GaB3Sb2As2 (Cm), -1% uniaxial strain along [010] / DFT (r2SCAN) / lattice constant a: 12.23 Å / lattice constant b: 3.645 Å / lattice constant c: 6.528 Å / density: 5.739 g/cm³ / mean distance to the nearest neighbour: 2.190 Å / shortest distance from B to its first shell of neighbours: 2.103 Å
Sr3Ga3Ge2SbO14 (P321), -1.5% biaxial strain in the (0001) plane / hybrid DFT (HSE06) / calculated smallest direct gap: 5.221 eV
CuSbSn (P4/nmm) / r2SCAN+rVV10 (remark: doubtful) / density of states within about 0.2 eV of the Fermi level: 0.275 states/eV per atom
ZrTiPtS6 (P3m1) / DFT (r2SCAN) (remark: doubtful: it includes the strain energy of another functional's geometry) / energy of formation: -1.25 eV per atom